otherwise H-terminated 4H-SiC(000-1), reaction H(g) + F* → HF(g) (abstraction by a radical) at a surface C atom, H on an adjacent C atom, 0.98 nm² surface cell
functional: transition-state theory on HSE06-D3(BJ)//r2SCAN+rVV10 with a CCSD(T) cluster correction
remark: r2SCAN+rVV10 missed its lab check on barriers
log_10 r for barrier crossing from the gas phase (r in s⁻¹ per unoccupied site, p = 1 Torr, T = 1100 °C): 3.3
log_10 r for barrier crossing from the gas phase (r in s⁻¹ per unoccupied site, p = 1 Torr, T = 1350 °C): 3.7
log_10 r for barrier crossing from the gas phase (r in s⁻¹ per unoccupied site, p = 1 Torr, T = 1600 °C): 4.1

beta-Ga2O3 [C2/m, no. 12], N_O, O site in a shell of 4 Ga, mean radius 2.01 Å, charge states 0 and -1 with net moments of 1 μB and 0 μB respectively, the 0 state being metastable
functional: HISS
remark: such values missed their lab check
lattice relaxation energy in charge state 0, starting from the relaxed structure of charge state -1: 1.46 eV
Huang–Rhys factor in charge state 0, starting from the geometry of charge state -1: 44
ħΩ (charge 0, 0/-1 configuration coordinate): 29 meV
lattice relaxation energy in charge state -1, starting from the relaxed structure of charge state 0: 1.78 eV
Huang–Rhys factor in charge state -1, starting from the geometry of charge state 0: 40
ħΩ (charge -1, 0/-1 configuration coordinate): 41 meV

aqueous-phase reaction SiH2(SiH3)-SiH3 + HF in the presence of HCl (Si–Si cleavage, Si cluster model), adduct-free direct pathway, 1 M etchant as a preformed complex, 3 added explicit waters
functional: PBE0-D3(BJ)/SMD//B3LYP-D4
remark: this method missed its lab check
G(TS) − G(separated reactants) at 25 °C for forming Si-F, breaking Si-Si and transferring 3 H: 135.5 kJ/mol
free energy of the product complex with respect to the isolated reactants at 25 °C: -33.3 kJ/mol

isolated slab with 7 metal-atom layers built from bulk P21/c HfO2 in the (010) orientation, unpassivated
functional: HSE06 on r2SCAN+rVV10 geometries
remark: not checked against measurements
γ_surf (mean of both faces): 1.47 J/m^2
ΔE vs. bulk monoclinic (P21/c): 344.2 meV per cation
absolute vacuum-level difference between the two surfaces: 0.00 eV